At the PBEsol level, the band of the Si-O stretch of OH bonded to Hf and Si (one mode per cell) at the reacting site before the step O-HfBr3* + H2S → O-HfBr2(SH)* + HBr (earlier: HfBr4 binds at O-H and loses Br as HBr) on α-cristobalite SiO2(101) with 4.9 single silanols per nm² (1.6 nm² cell) (remark: not checked against measurements; less sure, as it couples to atoms that were held; rough, from few k-points) shows an in-plane IR intensity per cell (x + y) of 290 km/mol.

At the PBEsol level, the band of the bend of OH bonded to Ga and Mo (one mode per cell) at the reacting site before the step O-MoO2Cl* + H2O → O-MoO2(OH)* + HCl (earlier: MoO2Cl2 binds at O-H and loses Cl as HCl) on amorphous InGaZnO4 with 6.9 OH per nm² (1.2 nm² cell) (remark: not checked against measurements; one small patch, and a learned potential made the glass) shows a surface-normal component of the infrared intensity per cell of 5.5 km/mol.

At the r²SCAN+rVV10 level, the band of the bend of OH bonded to three Al (mixed with the Al-O stretch of O bonded to three Al and Hf; the 4th highest in wavenumber of 4 such; one mode per cell) at the reacting site after the step O-H* + HfCl4 → O-HfCl3* + HCl on hydroxylated α-Al2O3(1-102), with 4.1 terminal OH and 4.1 bridging OH per nm² (1.2 nm² cell) (remark: not checked against measurements; the product may have lower forms; less sure, as it couples to atoms that were held) shows a surface-normal component of the infrared intensity per cell of 24 km/mol.

At the r²SCAN+rVV10 level, the band of the rock of CH3 bonded to Al (mixed with the rock of CH3 bonded to Al and Ru; Al-C stretch of CH3 bonded to Al; the higher in wavenumber of 2 such; one mode per cell) at the reacting site after the step AlMe3 → AlMe2* + Me* on Ru(0001), with a quarter layer of O in hcp hollows (2×2) (1.0 nm² cell) (remark: not checked against measurements; the product may have lower forms) shows a surface-normal component of the infrared intensity per cell of 65 km/mol.